First-principles data

Compound	Symmetry	Functional	Result
tetragonal SnAl₃Au₄Sr₂	#115	r2SCAN meta-GGA	Im ε_inter at ħω = 3 eV 5.3; Im ε_inter at ħω = 5 eV 5.2
hexagonal In₂Pt₄HfSc	#187	r2SCAN meta-GGA	reflectance dip wavelength 530 nm; dip reflectance 37 %
orthorhombic Pd₂MoGe₃	#26	r2SCAN meta-GGA	Im ε_inter at ħω = 3 eV 19; Im ε_inter at ħω = 5 eV 12
monoclinic Cu₈K₃Se₆	#12	r2SCAN meta-GGA	⟨V_Bader⟩(K) 21.2 Å^3; ⟨V_Bader⟩(Cu) 13.3 Å^3; ⟨V_Bader⟩(Se) 29.1 Å^3
monoclinic TiNaFr₂F₆	#12	r2SCAN+U shifted to the HSE06 gap	long-wavelength refractive index 1.55; ε_inf 2.40; n(589 nm) 1.56; birefringence Δn at long wavelengths 0.004; refractive-index anisotropy at 589 nm 0.004; reciprocal dispersive power 76
orthorhombic Al₂GeSe₄	#66	r2SCAN meta-GGA	density ρ 4.34 g/cm³
tetragonal AlAu₆La	#123	HSE06 hybrid DFT	computed energy band gap 0.00 eV
trigonal PtRh₂Ru₂	#164	r2SCAN meta-GGA	bulk elastic modulus 296 GPa
cubic Hg₃Na₄FrF₁₂	#204	r2SCAN meta-GGA	Hg–F nearest-neighbor distance 2.16 Å; Na–F nearest-neighbor distance 2.27 Å; Fr–F nearest-neighbor distance 3.15 Å
BaTiV2O8	C2/m	r2SCAN meta-GGA	C46 -6.9 GPa
monoclinic Pt₆Rh₂Nb	#12	r2SCAN meta-GGA	4d-projected local density of states at the Fermi level per eV per niobium atom 0.32; 4d-projected local density of states at the Fermi level per eV per rhodium atom 1.51; 5d-projected local density of states at the Fermi level per eV per platinum atom 0.95
orthorhombic SnInAg	#46	r2SCAN meta-GGA	C44 13.6 GPa; C55 13.7 GPa; C66 10.9 GPa